DFT results

Calculations on an ordered monolayer of the phosphonic acid C12H27O3P (R-PO(OH)2 → RPO3* + H2, R = dodecyl) on pristine Cu(111) (3.64 × 10¹⁴ molecules/cm², 1 per cell) with BEEF-vdW on rev-vdW-DF2 geometries (remark: this kind of calculation missed its lab check; such changes were mostly too negative) yield a change in work function on coating of -0.52 eV. Calculations on an ordered monolayer of the phosphonic acid C11H25O3P (R-PO(OH)2 → RPO3H* + ½ H2, R = undecyl) on bare Mo(110) (4.09 molecules per nm², 2 per cell) with optB88-vdW on rev-vdW-DF2 geometries (remark: this kind of calculation missed its lab check; such changes were mostly too negative; noisy by about 0.05 eV) yield a change in work function on coating of -2.34 eV. Calculations on an ordered monolayer of the alcohol C18H38O (R-OH → RO* + H*, R = octadecyl, H* on a surface anion) on clean α-Al2O3(0001) surface (3.41 × 10¹⁴ molecules/cm², 2 per cell) with rev-vdW-DF2 (remark: this kind of calculation missed its lab check; such changes were mostly too negative) yield a change in work function on coating (the step in the vacuum level, with no band bending) of 0.25 eV. Calculations on an ordered monolayer of the sulfonic acid C4H10O3S (R-SO3H → RSO3* + H*, R = butyl, H* on a surface anion) on bare anatase TiO2(101) (2.58 molecules per nm², 1 per cell) with r2SCAN+rVV10 on rev-vdW-DF2 geometries (remark: this kind of calculation missed its lab check; such changes were mostly too negative) yield a change in work function on coating (the step in the vacuum level, with no band bending) of -0.14 eV.